First-principles data

Q: What does LAK + Boltzmann transport with a constant mean free path give for Pt<sub>2</sub>Ga<sub>3</sub> (P-3m1, no. 164) (r2SCAN-optimized geometry) (remark: the same calculation in r2SCAN missed its lab check)?
A: The ordinary Hall effect (OHE) coefficient in a weak a-axis magnetic field at 295 K (negative for electrons) is 3.97 ×10⁻¹⁰ m³/C, the weak-field ordinary Hall constant at 295 K for a c-axis field (positive if hole-like) is 4.59 ×10⁻¹⁰ m³/C and the orientationally averaged weak-field ordinary Hall coefficient at 295 K is 4.18 ×10⁻¹⁰ m³/C.

Task: estimate the r2SCAN result for Sb on Nb's site in ferroelectric LiNbO3 (R3c) (remark: this charge state isn't settled).
Answer: closest antimony–oxygen distance, charge state 0 1.94 angstrom, Sb displacement from the ideal lattice site, charge state 0 0.09 angstrom, closest antimony–oxygen distance, charge state -2 2.11 angstrom and Sb displacement from the ideal lattice site, charge state -2 0.01 angstrom

Task: estimate the HSE06 result for substitutional osmium on the silicon site (Os<sub>Si</sub>) in α-quartz silica (N↑ − N↓ equivalent to 1 μB at q = +1 and 0 μB at q = 0) (remark: the spin is unsure; from an extrapolated curve; such barriers missed their lab check, and real ones can be far lower).
Answer: hole capture barrier E<sub>b</sub> (classical, CCD, initial charge state q = 0) 1.13 eV

Task: estimate the transition-state theory on optB88-vdW//r2SCAN+rVV10 result for H2 adsorbed on a full inhibitor layer of iodoethane (bound by EtI + H* → C2H5* + HI; 4.5 per nm²) on a-Al<sub>2</sub>O<sub>3</sub> slab with 7.2 surface OH per nm² (1.11 nm² surface unit cell, gas-phase pressure of 10 Pa) (remark: r2SCAN+rVV10 missed its lab check on layers' densities and losses; one patch of a glass that a learned potential made; the slab has a lower form).
Answer: log10 of the equilibrium fractional coverage by the intact molecule at 250 °C, ignoring reactions -7.3

Task: estimate the LAK on r2SCAN geometries result for a Ga atom (bonded to 4 O; 3.44 Å from the defect) at interstitial H (charge -1; as a hydroxyl; nearest metals In at 2.5 Å, In at 2.7 Å, Ga at 2.9 Å, In at 3.0 Å and Ga at 3.0 Å) in InGaZnO<sub>4</sub> (amorphous, low density, 5.53 g/cm³) (remark: such values missed their lab check; a learned potential made the glass; it may ionize in a larger cell; metals trap two of the electrons, and in HSE06 such forms are almost never as stable as charge +1; the sign means little, as η is near 1).
Answer: ⁷¹Ga quadrupolar coupling constant C_Q -22.4 MHz

Q: What does RPBE-D3//r2SCAN+rVV10 give for N<sub>2</sub>H<sub>4</sub> adsorption on hydroxylated hexagonal La<sub>2</sub>O<sub>3</sub>(0001), OH coverage 10.0 nm⁻² (0.83 intact molecules per nm²) (remark: not checked against measurements; distant slab atoms move, so it may depend on the cell's size; one of several forms of this termination; the surface is metastable, as it has a lower form; a bond of the surface opens)?
A: The E<sub>ads</sub> (negative for stable adsorption) is -0.91 eV.

Task: estimate the r2SCAN result for gallium oxide (Ga<sub>2</sub>O<sub>3</sub>) (C2/m, no. 12) (β-Ga2O3 structure, b < c < a, β = 104°, uniaxial tensile stress along [101]).
Answer: Cauchy stress at 1% tensile strain 1.40 GPa, Cauchy stress at 2.5% tensile strain 3.46 GPa, Cauchy stress at 5% tensile strain 6.84 GPa, Cauchy stress at 7.5% tensile strain 9.87 GPa, Cauchy stress at 8.8% tensile strain 11.2 GPa and Cauchy stress at 10% tensile strain 12.1 GPa

Q: What does LAK on r2SCAN geometries give for an O atom (neighbours Ga at 1.79 Å (which has 3 O), Zn at 1.94 Å (4 O), Zn at 1.96 Å (4 O); 3.23 Å from the defect) at an O vacancy (charge +1; the missing O was bonded to 1 Ga and 2 Zn; nearest metals Zn at 1.7 Å, Ga at 1.9 Å, Zn at 2.5 Å, Zn at 3.4 Å and Zn at 3.4 Å) in amorphous gallium-zinc oxide (1:2 Ga:Zn) (remark: not checked against measurements; a learned potential made the glass; this form is never the stable one in HSE06)?
A: The contact hyperfine parameter for O-17 is -24.1 MHz, the ¹⁷O HFC tensor principal value of least magnitude is -12.7 MHz, the ¹⁷O hyperfine coupling A<sub>yy</sub> (intermediate-magnitude principal value) is -13.3 MHz and the principal ¹⁷O hyperfine coupling constant of largest magnitude is -46.4 MHz.